{"formula": "single Rh adatom at an A-type step on Rh(111) with Zn in every other edge site", "xc": "PBEsol", "remark": "the same calculation in r2SCAN+rVV10 missed its lab check on metal adatoms; the added element's arrangement is assumed", "E_ad at the lower side of the step edge (isolated-atom reference, negative = stable) [eV]": -6.188}
{"formula": "one adsorbed Ir atom at a B-type step (triangular microfacet) of Ir(111) with an alternating Ir–Si step edge", "xc": "RPBE", "remark": "the same calculation in r2SCAN+rVV10 missed its lab check on metal adatoms; the adatom is metastable, as it's lower once it enters or rearranges the surface; the added element's arrangement is assumed", "E_ad at the lower side of the step edge (isolated-atom reference, negative = stable) [eV]": -6.014}